Simulation summary

1. orthorhombic Y2Cu3As4 [Cmcm]: r2SCAN+rVV10 formation energy -0.82 eV/atom
2. orthorhombic Sc3InSe6 [Fdd2]: r2SCAN+rVV10 formation energy -1.61 eV/atom
3. Ca3TbAlTi3O12 [Pc]: hybrid DFT (HSE06) formation energy -3.32 eV/atom
4. tetragonal YNiTiS5 [P4/nmm]: r2SCAN+rVV10 formation energy -1.14 eV/atom
5. BeB10C4 [C2]: DFT (r2SCAN) formation energy 0.00 eV/atom
6. manganochromite (MnCr2O4): r2SCAN+U formation energy -2.34 eV/atom
7. monoclinic Fe2SBr2 [C2/m]: r2SCAN+rVV10 formation energy -0.61 eV/atom
8. hexagonal Al2NbO5 [P6_3/mmc]: DFT (r2SCAN) formation energy -2.81 eV/atom